First-principles data

crystal	system	theory	remark	ΔE relative to the stoichiometric interface, N2 and O2 references at 0 K, uncorrected [eV per N replaced]
wurtzite-phase AlN(0001) layer between two platinum (111) contacts held at the same potential	8 cation planes thick, fcc Pt strained to fit the film, abrupt single-domain model, with 1 N removed and 1 O added for each outermost cation at its top interface, polarized away from the top interface	PBEsol on r²SCAN+rVV10 geometries	not checked against measurements; an electrode reconstructed; an electrode reconstructed in the reference capacitor; includes any change in the interface's reconstruction	-2.98
short-circuited TiN(111)/wz-Al0.67Sc0.33N(0001)/TiN(111) heterostructure with each electrode terminated by its Ti plane	8 cation planes thick, ordered alloy with zigzag chains of the rarer cation, rock-salt TiN strained to fit the film, abrupt single-domain model, with 1/3 N removed and 1/3 O added for each outermost cation at its top interface, polarized toward the top interface	RPBE on r²SCAN+rVV10 geometries	not checked against measurements; the electrode is strained by up to 5.6%; includes any change in the interface's reconstruction	-3.06